Simulation summary

Ru in P63/mmc, Mg-C pair (Mg on Ru's site and interstitial C), 96-site supercell, 4.51 Å apart, sharing 1 host neighbour, C beside 6 Ru | r²SCAN | relaxation volume change ΔV_rel on pairing -0.3 Å³ | maximum host-atom displacement 0.12 angstrom | partial charge on magnesium from Bader analysis 1.53 e | minimum Mg-Ru distance 2.62 angstrom | displacement of Mg from the ideal lattice site 0.06 angstrom | partial charge on carbon from Bader analysis -0.82 e